DFT results

Formula	Symmetry	Case	Theory	Remark	Result
undercoordinated O with one Al neighbor near the interface of amorphous Al2O3 on monolayer WSe2	-	1.1 Å into the amorphous Al2O3 from interface 2, total charge 0, reaction: O-H → bare O + H on a nearby anion	HISS + transition-state theory with a kT/h prefactor	one path at one site in one model; not checked against measurements	lg(k_f/s⁻¹), ZPE-corrected, at 125 °C 1.0; lg(k_f/s⁻¹), ZPE-corrected, at 400 °C 6.1
antipolar orthorhombic (Pbca) Hf0.25Zr0.75O2 with Sr on 6.25% of the cation sites and compensating vacancies on 3.12% of the O sites	-	stress-free, one quasi-random Zr23Hf7Sr2O62 cell	r²SCAN	not checked against measurements	total energy relative to the ferroelectric orthorhombic phase (Pca21) -17.9 meV per formula unit
bare tetragonal SrTiO3(001), TiO2-ended	-	ordered monolayer of the phosphonic acid C10H6F17O3P (R-PO(OH)2 → RPO3H* + H*, R = 1H,1H,2H,2H-perfluorodecyl, H* on a surface anion), 3.3 molecules per nm², 1 per cell	rev-vdW-DF2	-	number of gauche torsions along the tails, N_g 0 per cell; avg. no. of bonds to substrate 2 per molecule; average adsorbate–substrate bond length d(O–Ti) 2.00 Å
MgO (magnesium oxide)	-	Ga-for-Mg substitution complexed with a Mg vacancy, charge +2, spin 3/2, about C2v symmetry, nucleus: O with 6 Mg at 2.09 to 2.14 Å, 5.12 Å from the atom with the most spin, mean of 2 alike	HSE06	-	site-projected net spin of p character (PAW sphere) 0.028 electrons
an extra Ag atom in amorphous Zr2Al2O7	-	mean over cells' lowest sites	r²SCAN	not checked against measurements; a learned potential made the glass; charge or spin leaves the guest in some cells	transition level (+/-) above E_v 3.35 eV
reaction [WO2(OH)2(H2O)2] + C2H4O2 ⇌ [WO2(C2H3O2)(OH)(H2O)2] + H2O in aqueous solution	-	ligand, in any protonation state: acetate	ωB97M-V/C-PCM//B3LYP-D4 with no outer waters	not checked against measurements, and ωB97M-V/SMD's mean absolute error on binding constants is 9.3 log units	log10(K_eq) at T = 25 °C -0.6
H interstitial in amorphous Sn-Zn-O (Sn:Zn = 1:1)	-	mean over samples	DD-PBE0 + transition-state theory with r2SCAN prefactors	a learned potential made the glass; the activation energy is too high, to judge by measurements on In-Ga-Zn oxides	log10 D (cm²/s) at 100 °C, E_F at the CBM, with trapping in charge state -1 -17.8; log10 D (cm²/s) at 200 °C, E_F at the CBM, with trapping in charge state -1 -14.3; log10 D (cm²/s) at 300 °C, E_F at the CBM, with trapping in charge state -1 -12.1; log10 D (cm²/s) at 400 °C, E_F at the CBM, with trapping in charge state -1 -10.6
P_Si–H complex near the Si(001)/HfO2 interface	-	8.5 Å into the Si from interface 1, the upper (001) face of Si against HfO2	HISS	one site in one model; the passivant doesn't stay bonded at the defect; not checked against measurements	defect passivation energy with chemical potentials set by H2 molecules (Fermi energy at Si midgap, negative if exothermic) 1.39 eV
GaN (gallium nitride)	-	Li-for-Ga substitution complexed with a Sc-for-Ga substitution, charge -2, atom: N with 2 Ga at 1.87 Å, 1 Sc at 1.98 Å and 1 Li at 2.04 Å, 2.0 Å from the defect	PBEsol ΔSCF on r2SCAN geometries	such values missed their lab check	ΔE_B(N 1s) relative to the perfect crystal -2.11 eV
(101) surface of α-cristobalite SiO2 with 4.9 Q³ silanols/nm²	-	band of the O-H stretch of hydrogen-bonded OH bonded to Si (the 2nd highest in wavenumber of 3 such; one mode per cell) at the reacting site after the step O-H* + Si(nPr)(OMe)3 → O-Si(OMe)3* + C3H8, 1.6 nm² cell	PBEsol	not checked against measurements; the product may have lower forms	I_IR per cell (E ⊥ surface) 200 km/mol
polar Pca2₁ phase of HfO2 doped with N on 3.12% of anion sites and compensated by vacancies on 1.56% of O sites	-	(111) film at +2% biaxial strain, Hf32O61N2 cell, uniform polarization reversal with the polar and spacer layers swapping roles	r2SCAN+rVV10	another path to the same state is lower	cell volume per cation at the saddle point 35.39 Å3; calculated band gap E_g (at the transition state) 3.56 eV
the reaction Ir(CH2CHCH2)3* → Ir(CH2CHCH2)2* + CH2CHCH2* on Ir(111) precovered with 3.7 NH per nm²	-	1.61 nm² cell	rev-vdW-DF2	this method missed its lab check on clean surfaces' barriers; the layer rearranges into a lower form than its reference; counts from the reactant's rearranged layer; the top may be too high, as its layer is in a higher form than the reactant's; the search may have missed a lower arrangement of the layer; DFT didn't follow the whole path; the saddle is mainly another motion than the bond's breaking	activation energy (E_a) relative to the adsorbed reactant state 0.85 eV
hydroxylated hexagonal La2O3(0001), with 10.0 OH per nm²	-	N atom (bonded to 2 C, and to La of the surface) of intact adsorbed pyridine, coverage 0.83 per nm²	r2SCAN on r2SCAN+rVV10 geometries	one of several forms of this termination; the surface is metastable, as it has a lower form	initial-state Bader charge of N (no core hole) -1.32 e
cation-codoped polar orthorhombic HfO2 containing Sc (12.5% of cation sites) and W (6.25% of cation sites)	-	stress-free, one quasi-random Hf26Sc4W2O64 cell, uniform polarization reversal with the polar and spacer layers swapping roles	r2SCAN+rVV10	another path to the same state is lower	cell volume per cation at the saddle point 34.97 Å3; calculated band gap E_g (at the transition state) 3.17 eV
ordered Mg0.125Zn0.875Se	F-43m	Pb-for-Mg substitution, an ordered alloy	r²SCAN	-	Bader charge of the Pb atom in charge state +2 1.01 e; Bader charge of the Pb atom in charge state +1 0.93 e; Bader charge of the Pb atom in charge state 0 0.89 e
free-standing (100) slab of polar orthorhombic (Pca21) ZrO2 with 6 cation layers	-	polar axis c, 1×2 cell, bare, doped with 1 Ba for Zr and 1 O vacancy per 51 Å² cell, dopants in the second cation layer	one-shot HSE06 on r2SCAN+rVV10 orbitals and geometries	the same calculation in r2SCAN+rVV10 missed its lab check; includes a lasting rearrangement of the host	segregation energy of Ba from the film's middle, negative if favorable -0.873 eV per Ba
luzonite Ga0.75Al0.25As	P-43m	Ni-for-Ga substitution, an ordered alloy, in the growth that favours it most, with chemical potentials relative to the elements of -0.36 eV for Ni and -0.67 eV for Ga	r2SCAN with HSE06 band edges	the defect may not keep this charge in a larger cell; not checked against measurements	formation energy at the VBM for charge state +2 2.43 eV
fluorinated monoclinic HfO2(-111), with 18.3 F per nm²	-	reaction Hf* + 4 F* + 2 Hacac(g) → Hf vacancy + HfF2(acac)2(g) + 2 HF(g) at a top Hf atom (originally bonded to 6 F; already out on the surface, 6.3 Å from its lattice site), in a rebuilt form of the surface, 1.31 nm² cell	ωB97M-V//r2SCAN+rVV10	r2SCAN+rVV10 missed its lab check on which materials etch; the surface has many rebuilt forms, and lower ones may exist; the surface is metastable, as it has a lower form	overall reaction energy per atom removed 1.83 eV
Si (silicon)	-	Au substitutional complexed with a Sb substitutional, charge +1, spin 1/2, about Cs symmetry, nucleus: Au with 3 Si at 2.41 to 2.42 Å and 1 Sb at 2.61 Å, part of the defect, 2.42 Å from the atom with the most spin	r2SCAN on HSE06 geometries	transition-metal guests' couplings missed their lab check; the ground state is unsure	isotropic part of the ¹⁹⁷Au hyperfine tensor -38.6 MHz; dipolar part T of the ¹⁹⁷Au hyperfine coupling (A∥ = a_iso + 2T) 17.8 MHz
trimethylgallium adsorbed on clean TiC(100)	-	coverage 0.82 per nm², intact	r2SCAN+rVV10	at best metastable, as a reacted form is lower in r2SCAN+rVV10	q_ads (Bader, net) -0.18 e; adsorbate-induced work function change 0.04 eV
SiO2 on the basal planes of 4H-SiC	-	C atom (bonded to 4 Si at 1.86 to 1.90 Å; 3.2 Å from the defect's centre; 0.7 Å into the 4H-SiC from the interface at the C face (000-1) of 4H-SiC) at Si on C's site (charge 0; 0.4 Å into the 4H-SiC from the interface at the C face (000-1) of 4H-SiC) in a stack	r2SCAN ΔSCF on HSE06 geometries	atoms' shifts narrowly missed their lab check; one small model of the interface	C 1s BE shift vs. the same atom without the defect -0.02 eV
(001)-oriented polar orthorhombic Hf0.5Zr0.5O2 (space group Pca2_1) between short-circuited titanium-terminated TiN(111) electrodes	-	8 cation planes thick, ordered alloy, rock-salt TiN strained to fit the film, abrupt single-domain model, polarization counted from cubic fluorite, polarized from bottom to top, with one added O atom between cation planes 4 and 5 from the bottom, one per 79 Å², neutral cell	LDA on r2SCAN+rVV10 geometries	not checked against measurements; the added atom left the layer that it was put in; the film became distorted at an interface	uncorrected E_form of the added O (reference O2, 0 K) -4.74 eV
shorted metal-ferroelectric-metal structure of Pca2_1 HfO2(001) with Hf(0001) as top and bottom electrodes	-	8 cation planes thick, hcp Hf strained to fit the film, abrupt single-domain model, polarization counted from cubic fluorite	PBEsol on r2SCAN+rVV10 geometries	not checked against measurements; the electrode is strained by up to 5.6%	through-thickness electric field in the film (positive along P, negative against it) 3.4 MV/cm
Ti(CH3)Cl3 + SiH2Cl2 → Ti(SiHCl2)Cl3 + CH4 (silylation, gas phase)	-	-	ωB97X-D3(BJ)	-	S(products) − S(reactants) at 298 K and 1 bar -21.0 J/(mol K); ZPE correction to ΔH_rxn 5.1 kJ mol⁻¹